r2SCAN meta-GGA run on Sr2PtZn3Ge4 (space group P-4m2, tetragonal), neutral antisite Pt on the Ge sublattice (site 1 of 3), simulation box of 30 atoms finished: density of states within about 0.4 eV of the Fermi energy = 0.356 states/eV per atom
r2SCAN meta-GGA run on KLi6IrO6 (space group R-3m, rhombohedral) finished: density of states within about 0.4 eV of the Fermi energy = 0.237 states/eV per atom, spin polarization near E_F = -96.57 %, largest local spin magnetic moment μ_spin = 1.030 Bohr magnetons
DFT (PBEsol) run on Cu2HgSnSTe3 (space group Cm, monoclinic), Cd-for-Hg substitution, 1 of 4 replaced finished: density of states within about 0.4 eV of the Fermi energy = 0.153 states/eV per atom
MS0 run on PbCd2Sn2Te5 (space group Cm, monoclinic) finished: density of states within about 0.4 eV of the Fermi energy = 0.196 states/eV per atom
DFT (PBEsol) run on MgSc2Mn (space group P4/mmm), neutral Mg vacancy, 32-atom cell finished: density of states within about 0.4 eV of the Fermi energy = 1.008 states/eV per atom, spin polarization near E_F = -40.87 %, net spin magnetization integrated over the cell = 6.696 Bohr magnetons, largest local spin magnetic moment μ_spin = 1.277 Bohr magnetons
DFT (PBEsol) run on Nb3Ru5B2 (space group P4/mbm, tetragonal), neutral antisite Nb on the Ru sublattice (4-fold site), simulation box of 40 atoms finished: density of states within about 0.4 eV of the Fermi energy = 0.378 states/eV per atom
r2SCAN meta-GGA run on Sc4Rh8Zn2InGe (space group C2/m) finished: density of states within about 0.4 eV of the Fermi energy = 0.244 states/eV per atom, energy of mixing ΔE_mix (reference states: Sc2Rh4ZnIn and Sc2Rh4ZnGe, both in space group R-3m) = -2.950 meV/atom
HSE06 hybrid DFT run on Mg2NiAg (space group P4/mmm) finished: density of states within about 0.4 eV of the Fermi energy = 0.327 states/eV per atom